Simulation summary

Task: estimate the SevenNet-l3i5 (machine-learned potential) result for Ta4GeS7 (R3m) (middle pair) (remark: doubtful: it includes the strain energy of another functional's geometry).
Answer: pair interaction energy (negative = attractive) 0.635 eV

Task: estimate the r2SCAN result for Cd6SnSi5P9As3 (P1) (middle pair).
Answer: pair interaction energy (negative = attractive) -0.075 eV

Task: estimate the PBEsol result for CaSb₇Te₆ (R3m, No. 160) (distant dopant pair).
Answer: pair interaction energy (negative = attractive) 1.791 eV

Q: What does HISS give for W₁₂V₁₃Ti₂ (Cm, No. 8) (distant dopant pair) (remark: doubtful: it includes the strain energy of another functional's geometry)?
A: The pair interaction energy (negative = attractive) is -0.358 eV.

Task: estimate the HSEsol result for GaPt₁₀Ir₂Mn₃ (Pmm2, No. 25) (pair in the close arrangement) (remark: doubtful: it includes the strain energy of another functional's geometry).
Answer: pair interaction energy (negative = attractive) -0.088 eV

Q: What does HSE06 give for Ca4Pt8Al5GaSi2 (Cmm2) (far pair) (remark: doubtful: it includes the strain energy of another functional's geometry)?
A: The pair interaction energy (negative = attractive) is 0.001 eV.

Q: What does r²SCAN-L give for ordered Hf₄.₅Ti₀.₅N₂ (P1̄, No. 2) (mid pair) (remark: doubtful: it includes the strain energy of another functional's geometry)?
A: The pair interaction energy (negative = attractive) is -0.073 eV.

Task: estimate the HSE06 result for Al₈NbPt₆ (Cm, No. 8) (mid pair) (remark: doubtful: it includes the strain energy of another functional's geometry).
Answer: pair interaction energy (negative = attractive) -0.832 eV

Q: What does WC give for MoW₂HfSi₇As (Amm2, No. 38) (mid pair) (remark: doubtful: it includes the strain energy of another functional's geometry)?
A: The pair interaction energy (negative = attractive) is 0.041 eV.

Q: What does PBEsol give for PbAl₇Ir₄Ta₄ (C2/m, No. 12) (distant dopant pair) (remark: doubtful)?
A: The pair interaction energy (negative = attractive) is -0.010 eV.

Q: What does MACE-MPA-0 (machine-learned potential) give for CoCr₇ (Im3̄m, No. 229) (distant dopant pair)?
A: The pair interaction energy (negative = attractive) is -0.133 eV.

Q: What does PBEsol give for Ge₆Si₉Sb (P1, No. 1) (pair in the close arrangement) (remark: doubtful: the reference from which the result counts may be unsound)?
A: The pair interaction energy (negative = attractive) is 0.328 eV.

Task: estimate the PET-OMAD-S (machine-learned potential) result for Ag₅ScO₉ (P1, No. 1) (pair in the close arrangement).
Answer: pair interaction energy (negative = attractive) -0.276 eV

Task: estimate the HSE06 result for Rh₅PdMo₃Zr₉ (P3̄1m, No. 162) (pair in the close arrangement) (remark: doubtful: it includes the strain energy of another functional's geometry).
Answer: pair interaction energy (negative = attractive) -0.003 eV

Task: estimate the PET-OMat-S (machine-learned potential) result for Mn₂Li₄Br₇Cl (P1, No. 1) (pair in the close arrangement).
Answer: pair interaction energy (negative = attractive) 0.007 eV

Q: What does r²SCAN+SOC give for Cu₆PdAg₉ (C2/m, No. 12) (distant dopant pair) (remark: doubtful: it includes the strain energy of another functional's geometry)?
A: The pair interaction energy (negative = attractive) is -0.008 eV.

Q: What does r²SCAN+D3(BJ) give for As14In2Te19 (P1) (middle pair) (remark: doubtful: it includes the strain energy of another functional's geometry)?
A: The pair interaction energy (negative = attractive) is -0.095 eV.

Q: What does HSE03 give for Ga₉Ag₃Au₁₀In₂La₆ (P2, No. 3) (distant dopant pair) (remark: doubtful: it includes the strain energy of another functional's geometry)?
A: The pair interaction energy (negative = attractive) is 0.149 eV.

Task: estimate the r2SCAN result for ordered Ta₀.₂₅Nb₁.₇₅C (P1̄, No. 2) (distant dopant pair) (remark: doubtful: the cells may differ in a second way, such as a distortion that only some of them made, so their differences needn't come from the stated change).
Answer: pair interaction energy (negative = attractive) 0.000 eV

Q: What does r²SCAN+SOC give for Bi₂LaBa₇Se₄ (P1, No. 1) (mid pair) (remark: doubtful: it includes the strain energy of another functional's geometry)?
A: The pair interaction energy (negative = attractive) is -0.122 eV.

Q: What does PBEsol give for Sc₆Y₆ON₁₁ (P1̄, No. 2) (pair in the close arrangement)?
A: The pair interaction energy (negative = attractive) is 0.331 eV.

Task: estimate the r²SCAN+SOC result for La3Ni3Au3Sn5Sb (P2) (far pair) (remark: doubtful: it includes the strain energy of another functional's geometry).
Answer: pair interaction energy (negative = attractive) -0.003 eV

Task: estimate the r2SCAN result for SnAl₈Sr₉Si₁₈ (P1, No. 1) (mid pair) (remark: doubtful).
Answer: pair interaction energy (negative = attractive) 0.136 eV

Q: What does PBEsol give for Rb4Ag2As2SeS7 (P1) (middle pair)?
A: The pair interaction energy (negative = attractive) is -0.033 eV.

Task: estimate the PBEsol+D3(BJ) result for Bi₃Sb₃O₃AsS₅ (Cm, No. 8) (distant dopant pair) (remark: doubtful: it includes the strain energy of another functional's geometry).
Answer: pair interaction energy (negative = attractive) 1.129 eV

Q: What does MACE-MPA-0 (machine-learned potential) give for Sc₈Se₇N (I4/mmm, No. 139) (distant dopant pair) (remark: doubtful: the cell's symmetry or starting geometry may have kept it from a lower structure)?
A: The pair interaction energy (negative = attractive) is 0.740 eV.

Q: What does SOGGA11 give for Ag4Cu2Al7In (Cm) (middle pair) (remark: doubtful: it includes the strain energy of another functional's geometry)?
A: The pair interaction energy (negative = attractive) is 0.030 eV.

Q: What does SCAN+rVV10 give for Mg4Sc4Sn4PN11 (P1) (close pair) (remark: doubtful: it includes the strain energy of another functional's geometry)?
A: The pair interaction energy (negative = attractive) is 0.150 eV.

Q: What does r2SCAN give for Mg₄B₁₅Ge (P1, No. 1) (distant dopant pair) (remark: doubtful: the reference from which the result counts may be unsound)?
A: The pair interaction energy (negative = attractive) is -1.726 eV.

Q: What does r2SCAN give for Ga₄B₄P₅TeSb₂ (P1, No. 1) (pair in the close arrangement) (remark: doubtful: the reference from which the result counts may be unsound)?
A: The pair interaction energy (negative = attractive) is 0.185 eV.

Q: What does PBEsol give for In₅Cu₁₀B₅As₂S₁₈ (P1, No. 1) (pair in the close arrangement)?
A: The pair interaction energy (negative = attractive) is -0.192 eV.

Q: What does r2SCAN give for NiMg₄B₁₅ (Cm, No. 8) (mid pair) (remark: doubtful)?
A: The pair interaction energy (negative = attractive) is -0.217 eV.